Calculated properties

With HSE06 ΔSCF on r2SCAN+rVV10 geometries, we obtain for a Cl atom (bonded to Zr, and to Hf of the surface; one of 2 alike) of intact adsorbed ZrCl4 on a-HfO<sub>2</sub> (6.7 F/nm²) (coverage 0.84 per nm²) (remark: its lab check passed, but had no case like this; one small patch, and a learned potential made the glass; the surface is metastable, as it has a lower form; a bond of the surface opens) a Cl 2p3/2 BE (vs. E<sub>vac</sub> of the adsorbate-free surface, one-point calibration to experiment) of 204.96 eV.

Calculations on a Cl atom (bonded to Mo, and to 3 Co of the surface) of intact adsorbed MoOCl4 on bare Co(0001) slab (coverage 1.19 per nm²) with r2SCAN ΔSCF on r2SCAN+rVV10 geometries (remark: its lab check passed, but had no case like this; at best metastable, as a reacted form is lower) yield a Cl 2p3/2 core-level binding energy relative to E<sub>F</sub> (calibrated against one experimental peak) of 198.82 eV.

Calculations on a Cl atom (in CH3AlCl2; bonded to Al, and to Ti of the surface; one of 2 alike) of reacted AlMeCl2 (inserted into a surface bond) on clean (001)-oriented C54 TiSi<sub>2</sub> surface (coverage 0.64 per nm²) with PBEsol ΔSCF on r2SCAN+rVV10 geometries (remark: its lab check passed, but had no case like this; the thin slab distorts; the surface is metastable, as it has a lower form; other products may be lower) yield a Cl 2p3/2 core-level binding energy relative to E<sub>F</sub> (calibrated against one experimental peak) of 199.21 eV.

Calculations on a Cl atom (bonded to Si, and to Al of the surface) of intact adsorbed SiMe3Cl on clean amorphous Al<sub>2</sub>O<sub>3</sub> surface (coverage 0.90 per nm²) with r2SCAN ΔSCF on r2SCAN+rVV10 geometries (remark: its lab check passed, but had no case like this; one small patch, and a learned potential made the glass; at best metastable, as a reacted form is lower) yield a Cl 2p3/2 BE (vs. E<sub>vac</sub> of the adsorbate-free surface, one-point calibration to experiment) of 206.37 eV.

Calculations on a Cl atom (in Cl2W; bonded to W, and to 3 Mo of the surface) of reacted WCl6 (split into Cl2W (on Mo) and 4 × Cl (on Mo)) on bare Mo(110) slab (coverage 0.89 per nm²) with PBEsol ΔSCF on r2SCAN+rVV10 geometries (remark: its lab check passed, but had no case like this; other products may be lower) yield a Cl 2p3/2 core-level binding energy relative to E<sub>F</sub> (calibrated against one experimental peak) of 199.88 eV.

Calculations on a Cl atom (bonded to Si, and to Ti of the surface; one of 2 alike) of intact adsorbed SiMe2Cl2 on bare TiN(100) surface (coverage 0.86 per nm²) with RPBE ΔSCF on r2SCAN+rVV10 geometries (remark: its lab check passed, but had no case like this; partly dissociated, with a bond stretched by over 18%; at best metastable, as a reacted form is lower) yield a Cl 2p3/2 core-level binding energy relative to E<sub>F</sub> (calibrated against one experimental peak) of 199.25 eV.

With HSE06 ΔSCF on r2SCAN+rVV10 geometries, we obtain for a Cl atom (bonded to 2 Zr of the surface) of reacted PCl3 (split into Cl2P (on O and Zr) and Cl (on Zr)) on bare monoclinic ZrO2(-111) (coverage 0.75 per nm²) (remark: its lab check passed, but had no case like this; other products may be lower) a Cl 2p3/2 BE (vs. E<sub>vac</sub> of the adsorbate-free surface, one-point calibration to experiment) of 203.29 eV.

Calculations on a Cl atom (bonded to Mo, and to Si of the surface) of intact adsorbed MoOCl4 on H-terminated Si(100)-(2×1) (one H per dimer atom) (coverage 0.85 per nm²) with PBEsol ΔSCF on r2SCAN+rVV10 geometries (remark: its lab check passed, but had no case like this; partly dissociated, with a bond stretched by over 18%; at best metastable, as a reacted form is lower; a bond of the surface opens) yield a Cl 2p3/2 BE (vs. E<sub>vac</sub> of the adsorbate-free surface, one-point calibration to experiment) of 204.17 eV.

With r2SCAN ΔSCF on r2SCAN+rVV10 geometries, we obtain for a Cl atom (bonded to Si of the surface; one of 2 alike) of reacted Cl2 (split into 2 × Cl (on Si)) on bare β-Si3N4(0001) (coverage 0.67 per nm²) (remark: its lab check passed, but had no case like this; the surface is metastable, as it has a lower form; other products may be lower) a Cl 2p3/2 BE (vs. E<sub>vac</sub> of the adsorbate-free surface, one-point calibration to experiment) of 204.59 eV.

Calculations on a Cl atom (bonded to Mo, and to Y of the surface; Cl-Mo 2.67 Å, Cl-surface Y 2.77 Å) of intact adsorbed MoO2Cl2 on clean bixbyite Y<sub>2</sub>O<sub>3</sub>(111) surface (coverage 0.52 per nm²) with r2SCAN ΔSCF on r2SCAN+rVV10 geometries (remark: its lab check passed, but had no case like this; partly dissociated, with a bond stretched by over 18%; at best metastable, as a reacted form is lower) yield a Cl 2p3/2 BE (vs. E<sub>vac</sub> of the adsorbate-free surface, one-point calibration to experiment) of 203.44 eV.

Calculations on a Cl atom (bonded to Si of the surface) of reacted SiH2Cl2 (split into ClH2Si (on Ge) and Cl (on Si)) on bare Si<sub>0.5</sub>Ge<sub>0.5</sub>(100) in the p(2×2) buckled-dimer reconstruction (coverage 0.82 per nm²) with HSE06 ΔSCF on r2SCAN+rVV10 geometries (remark: its lab check passed, but had no case like this; one random arrangement of the alloy; other products may be lower) yield a Cl 2p3/2 BE (vs. E<sub>vac</sub> of the adsorbate-free surface, one-point calibration to experiment) of 203.86 eV.

With PBEsol ΔSCF on r2SCAN+rVV10 geometries, we obtain for a Cl atom (in ClH2Si; bonded to Si, and to Cu of the surface) of reacted SiH2Cl2 (split into ClH2Si (on Cu) and Cl (on Cu)) on bare Cu(100) slab (coverage 0.99 per nm²) (remark: its lab check passed, but had no case like this; other products may be lower) a Cl 2p3/2 core-level binding energy relative to E<sub>F</sub> (calibrated against one experimental peak) of 199.20 eV.

Calculations on a Cl atom (in Cl2Ge; bonded to Ge; one of 2 alike) of the adsorbed product of the step O-H* + O-GeCl3* → (O)2GeCl2* + HCl (earlier: GeCl4 binds at O-H and loses Cl as HCl) on amorphous SiO<sub>2</sub> with 4.1 OH groups/nm² (coverage 0.69 per nm²) with HSE06 ΔSCF on r2SCAN+rVV10 geometries (remark: its lab check passed, but had no case like this; one small patch, and a learned potential made the glass; the surface is metastable, as it has a lower form; the product may have lower forms) yield a Cl 2p3/2 BE (vs. E<sub>vac</sub> of the adsorbate-free surface, one-point calibration to experiment) of 205.88 eV.

With r2SCAN ΔSCF on r2SCAN+rVV10 geometries, we obtain for a Cl atom (bonded to La of the surface; accepting 4 H bonds from O; one of 2 alike) of reacted SiH2Cl2 (split into SiH2 (on O) and 2 × Cl (on La)) on hydroxyl-covered hexagonal La<sub>2</sub>O<sub>3</sub>(0001) bearing 10.0 OH groups per square nanometer (coverage 0.83 per nm²) (remark: its lab check passed, but had no case like this; one of several forms of this termination; the surface is metastable, as it has a lower form; other products may be lower; a little less sure, as it converged slowly) a Cl 2p3/2 BE (vs. E<sub>vac</sub> of the adsorbate-free surface, one-point calibration to experiment) of 201.83 eV.